Computed values

According to vdW-DF3-opt2, the point defect Fe_{Co} in YCo2Si2 (I4/mmm) (with 25% iron) has an electronic density of states near the Fermi level (within about 0.4 eV) of 0.567 states/eV per atom.
At the rVV10 level, Sr substituting for Hf in 1T-HfTe2 (P-3m1) (1 in 9) shows an electronic density of states near the Fermi level (within about 0.4 eV) of 0.307 states/eV per atom.
At the PBEsol level, Ta substituting for Zr (site 1 of 2) in Zr3Ir2NiZnAl2 (Cm) (1 in 9) shows an electronic density of states near the Fermi level (within about 0.4 eV) of 0.544 states/eV per atom.
At the MS-PBEl level, Nb2W2S3Se5 (Pm) shows an electronic density of states near the Fermi level (within about 0.4 eV) of 0.406 states/eV per atom.
At the BLYP level, the neutral point defect H_{i} in GeSi3C3Sn (P3m1) (supercell of 48 atoms) (remark: doubtful: the cells may differ in a second way, such as a distortion that only some of them made, so their differences needn't come from the stated change) shows an electronic density of states near the Fermi level (within about 0.4 eV) of 0.114 states/eV per atom.
At the r²SCAN level, the point defect As_{Co} in gamma′-TaCo3 (sublattice concentration 1/24) shows an electronic density of states near the Fermi level (within about 0.4 eV) of 0.697 states/eV per atom.
According to HSE06, the point defect Sc_{Ba} (10-fold site) in barium iridate (C2/c) (sublattice concentration 1/6) (remark: doubtful: the cell isn't fully relaxed) has an electronic density of states near the Fermi level (within about 0.4 eV) of 0.269 states/eV per atom.
At the r2SCAN+rVV10 level, the point defect Pb_{Mg} (4-fold site) in β′-Mg9Si5 (sublattice concentration 1/18) shows an electronic density of states near the Fermi level (within about 0.4 eV) of 0.143 states/eV per atom.